Simulation summary

Q: What does DFT (r2SCAN) give for Cs2 Ge5 Se7 Y6 (No. 1)?
A: The bulk modulus is 38 GPa.

Task: estimate the hybrid DFT (HSE06) result for Ba15 Gd1 Mg1 O40 Sc15 (No. 1).
Answer: theoretical band gap 4.15 eV